First-principles data

r²SCAN predicts that NaAu(IO3)4 (No. 14) has a Vzz at the Au nucleus of 6.73 ×10²¹ V/m² and an EFG asymmetry parameter η at the Au site of 0.09.
r2SCAN+U gives RaCuOsO5 (No. 15) a Vzz at the Os nucleus of -11.5 ×10²¹ V/m², an EFG asymmetry parameter η at the Os site of 0.65, a magnitude of the Os quadrupole coupling constant of 239 MHz and a highest ν_NQR(Os) of 128 MHz.
r2SCAN+rVV10 predicts that C16H12Cu2HgI4N2S (No. 15) has a Vzz at the Hg nucleus of 15.6 ×10²¹ V/m², an EFG asymmetry parameter η at the Hg site of 0.26, a magnitude of the Hg quadrupole coupling constant of 146 MHz and a highest ν_NQR(Hg) of 73.9 MHz.
r²SCAN predicts that KNiAu3(CN)6 (No. 149) has a Vzz at the C nucleus of -5.79 ×10²¹ V/m².
r²SCAN gives CsLiOsH6 (Cm) a Vzz at the Os nucleus of 40.0 ×10²¹ V/m², an EFG asymmetry parameter η at the Os site of 0.07, a magnitude of the Os quadrupole coupling constant of 832 MHz and a highest ν_NQR(Os) of 417 MHz.
r²SCAN predicts that VAgAu2 (No. 123) has a Vzz at the Au nucleus of -2.12 ×10²¹ V/m², an EFG asymmetry parameter η at the Au site of 0.00, a magnitude of the Au quadrupole coupling constant of 28.0 MHz and a highest ν_NQR(Au) of 14.0 MHz.
r²SCAN gives BaCaPt2Zn2 (P-3m1) a Vzz at the Pt nucleus of 15.9 ×10²¹ V/m² and an EFG asymmetry parameter η at the Pt site of 0.00.
r²SCAN predicts that Ba4PtAg (No. 123) has a Vzz at the Ag nucleus of 0.27 ×10²¹ V/m².
r²SCAN predicts that Ca2Ni3IrP4 (No. 115) has a Vzz at the Ir nucleus of -13.1 ×10²¹ V/m² and an EFG asymmetry parameter η at the Ir site of 0.00.
r²SCAN predicts that Nb14MoIr (No. 123) has a Vzz at the Ir nucleus of 0.37 ×10²¹ V/m², an EFG asymmetry parameter η at the Ir site of 0.00, a magnitude of the Ir quadrupole coupling constant of 7.23 MHz and a highest ν_NQR(Ir) of 3.62 MHz.
r²SCAN gives Ti4AuAlN2 (No. 187) a Vzz at the Au nucleus of -36.0 ×10²¹ V/m², an EFG asymmetry parameter η at the Au site of 0.00, a magnitude of the Au quadrupole coupling constant of 476 MHz and a highest ν_NQR(Au) of 238 MHz.
r²SCAN predicts that SrMg4Au2 (No. 136) has a Vzz at the Au nucleus of 16.2 ×10²¹ V/m², an EFG asymmetry parameter η at the Au site of 0.26, a magnitude of the Au quadrupole coupling constant of 214 MHz and a highest ν_NQR(Au) of 108 MHz.